Simulation summary

| crystal | functional | remark | density [g cm⁻³] | E-modulus [GPa] | average cation coordination number | average bond length [Å] | formation energy [eV per atom] |
|---|---|---|---|---|---|---|---|
| melt-quenched amorphous 67.5HfO2-16.6Al2O3-15.9La2O3 (mol%) | r2SCAN+rVV10 | a learned potential made the glass | 7.362 | 115.187 | 6.155 | 2.166 | -3.638 |